DFT results

According to revTPSS, trigonal CuAl₃ intermetallic in P3̄m1, No. 164 has a N(E) within ~0.2 eV of E_F of 0.307 states/eV per atom and a mean Fermi velocity ⟨v_F⟩ of 10.78 10⁵ m/s.
At the r2SCAN+rVV10 level, rhombohedral zinc tin diarsenide (ZnSnAs₂) in R3m, No. 160 shows a N(E) within ~0.2 eV of E_F of 0.037 states/eV per atom.
According to HSE06 hybrid DFT, rhombohedral lanthanum rhodium germanide (La₂Rh₃Ge) in R3̄m, No. 166 (under biaxial strain of -3% in the (0001) plane) has a N(E) within ~0.2 eV of E_F of 0.421 states/eV per atom, a strain energy per atom of 21.58 meV atom⁻¹ and an average in-plane stress (σ_xx + σ_yy)/2 (tensile > 0) of -6.566 GPa.
At the HSE06 hybrid DFT level, rhombohedral WTi₅ intermetallic in R32, No. 155 (with the lattice vectors of WAl₅) shows a N(E) within ~0.2 eV of E_F of 0.839 states/eV per atom.
According to r2SCAN+rVV10, MgFeF6 in R-3 (+2.4% biaxial strain in the (0001) plane) has a N(E) within ~0.2 eV of E_F of 0.616 states/eV per atom, a spin polarization around the Fermi energy of 100 %, a largest local spin magnetic moment μ_spin of 3.389 μB, a strain energy per atom of 1.303 meV atom⁻¹ and an average in-plane stress (σ_xx + σ_yy)/2 (tensile > 0) of 0.825 GPa.
At the r2SCAN-L level, rhombohedral magnesium copper silicide (Mg₂Cu₃Si) in R3̄m, No. 166 shows a N(E) within ~0.2 eV of E_F of 0.242 states/eV per atom.
At the LDA (VWN) level, tetragonal PtIn₂ intermetallic in I4/mcm, No. 140 (with the lattice vectors of RhIn₂) (remark: doubtful) shows a N(E) within ~0.2 eV of E_F of 0.477 states/eV per atom.
At the HSE06 hybrid DFT level, Zr2Cu2Ag2InAl in P-4m2 (on the lattice of Zr2Pd2Ag2InAl) (remark: doubtful: the k-mesh, or the interpolation on it, may be too coarse) shows a N(E) within ~0.2 eV of E_F of 0.326 states/eV per atom.
According to optB86b-vdW, CaZrIr2 in P4/mmm (-4.5% biaxial strain in the (001) plane) (remark: doubtful) has a N(E) within ~0.2 eV of E_F of 0.370 states/eV per atom and a mean Fermi velocity ⟨v_F⟩ of 7.132 10⁵ m/s.
At the HSE06 hybrid DFT level, monoclinic GeTaSi₂C₃Sn in Cm, No. 8 shows a N(E) within ~0.2 eV of E_F of 0.280 states/eV per atom.
At the r2SCAN meta-GGA level, RuPt2Ag in P4/mmm shows a N(E) within ~0.2 eV of E_F of 0.988 states/eV per atom, a mean Fermi velocity ⟨v_F⟩ of 3.736 10⁵ m/s, a ħω_p (directional average) of 6.141 eV, an intraband plasma frequency ω_p (E ∥ ab) of 6.654 eV, an ω_p ∥ c of 4.957 eV and a direction-averaged ρλ of 6.766 10⁻¹⁶ Ω m².
According to DFT-LDA, tetragonal hafnium nitride (Hf₄N₃) in I4/mmm, No. 139 has a N(E) within ~0.2 eV of E_F of 0.453 states/eV per atom.
According to PBEsol+SOC, orthorhombic Mn₃Mo intermetallic in Immm, No. 71 (under biaxial strain of -1.6% in the (001) plane) has a N(E) within ~0.2 eV of E_F of 1.432 states/eV per atom, a largest local spin magnetic moment μ_spin of 1.482 μB and a maximum absolute site-resolved orbital moment m_orb of 0.007 μB.
According to DFT-LDA, hexagonal lithium tin phosphide (LiSnP) in P6₃mc, No. 186 has a N(E) within ~0.2 eV of E_F of 0.291 states/eV per atom.
According to AM05+SOC, orthorhombic CoPdAgIn intermetallic in Pmmm, No. 47 (+1.5% [001]/[010] shear strain) has a N(E) within ~0.2 eV of E_F of 1.075 states/eV per atom, a largest local spin magnetic moment μ_spin of 1.378 μB and a maximum absolute site-resolved orbital moment m_orb of 0.144 μB.
According to DFT-LDA, hexagonal RbAu₅ intermetallic in P6/mmm, No. 191 has a N(E) within ~0.2 eV of E_F of 0.227 states/eV per atom.